{"formula": "intermetallic CaPtPdIn", "sg": "F-43m, no. 216", "xc": "DFT (PBEsol)", "density of states within about 0.4 eV of the Fermi energy [states/eV per atom]": 0.455}
{"formula": "intermetallic PtAgCu3", "sg": "I4mm, no. 107", "xc": "rev-vdW-DF2", "density of states within about 0.4 eV of the Fermi energy [states/eV per atom]": 0.379}
{"formula": "MgCu4Sn", "sg": "F-43m", "case": "Pb substituting for Sn, 1 in 4", "xc": "r2SCAN+rVV10", "density of states within about 0.4 eV of the Fermi energy [states/eV per atom]": 0.193}
{"formula": "magnesium lanthanum rhodium silicide (MgLaRhSi2)", "sg": "I-4m2, no. 119", "case": "Sb substitutional on Si, substituted fraction x = 1/10", "xc": "DFT (PBEsol)", "density of states within about 0.4 eV of the Fermi energy [states/eV per atom]": 0.436}
{"formula": "intermetallic Sc4NiCu3", "sg": "P4/mmm, no. 123", "case": "neutral Ni vacancy, 32-atom simulation cell", "xc": "DFT (PBEsol)", "density of states within about 0.4 eV of the Fermi energy [states/eV per atom]": 0.801}
{"formula": "intermetallic Sc4Co6InGa", "sg": "P-3m1, no. 164", "xc": "r2SCAN meta-GGA", "remark": "doubtful: it relaxed to a cell whose proportions differ from the given one's by over 8%", "density of states within about 0.4 eV of the Fermi energy [states/eV per atom]": 0.634, "spin polarisation in the vicinity of the Fermi level [%]": -23.23, "Voigt–Reuss–Hill shear modulus [GPa]": 42.46, "E_Hill [GPa]": 113.5, "maximum zone-centre phonon frequency ω_max of the modelled cell [cm⁻¹]": 293.5, "maximum local spin moment [Bohr magnetons]": 1.723}
{"formula": "barium palladium copper antimonide (Ba2PdCu3Sb4)", "sg": "P-4m2, no. 115", "xc": "DFT (PBEsol)", "remark": "doubtful", "density of states within about 0.4 eV of the Fermi energy [states/eV per atom]": 0.369}
{"formula": "titanium indium nitride (Ti6In2N)", "sg": "P4/mmm, no. 123", "xc": "vdW-DF3-opt2", "density of states within about 0.4 eV of the Fermi energy [states/eV per atom]": 1.159}
{"formula": "La2Ir4CuP3", "sg": "P-4m2", "xc": "rev-vdW-DF2", "density of states within about 0.4 eV of the Fermi energy [states/eV per atom]": 0.441}
{"formula": "MgTi2Ir2Co2Al", "sg": "P-4m2, no. 115", "case": "Zn substitutional on Al, substituted fraction x = 1/4", "xc": "r2SCAN meta-GGA", "density of states within about 0.4 eV of the Fermi energy [states/eV per atom]": 0.330, "spin polarisation in the vicinity of the Fermi level [%]": 51.38, "net μ_spin per cell [Bohr magnetons]": 3.127, "maximum local spin moment [Bohr magnetons]": 1.065}
{"formula": "niobium hemicarbide", "sg": "P-3m1, no. 164", "xc": "optB88-vdW", "density of states within about 0.4 eV of the Fermi energy [states/eV per atom]": 0.556}
{"formula": "intermetallic NbTa4Mo4", "sg": "Imm2, no. 44", "xc": "BEEF-vdW", "density of states within about 0.4 eV of the Fermi energy [states/eV per atom]": 0.820, "mixing enthalpy with respect to I4/mmm NbMo8 and I4/mmm NbTa8 [meV/atom]": -128.9}
{"formula": "La8As3PSe4", "sg": "R-3m", "xc": "HISS", "density of states within about 0.4 eV of the Fermi energy [states/eV per atom]": 0.327}
{"formula": "Ag3Cl5F", "sg": "Imm2, no. 44", "xc": "r2SCAN+D3(BJ)", "density of states within about 0.4 eV of the Fermi energy [states/eV per atom]": 0.610}
{"formula": "ruthenium tribromide", "sg": "P63/mcm, no. 193", "case": "neutral native Br interstitial, 24-atom simulation cell", "xc": "rVV10", "density of states within about 0.4 eV of the Fermi energy [states/eV per atom]": 0.642}
{"formula": "Cu3AsS4", "sg": "P-43m, no. 215", "case": "Ti substitutional on Cu, substituted fraction x = 1/12", "xc": "DFT-LDA", "remark": "doubtful: the average over energy may be far from the value at the Fermi level itself, and can even change the other way", "density of states within about 0.4 eV of the Fermi energy [states/eV per atom]": 0.383}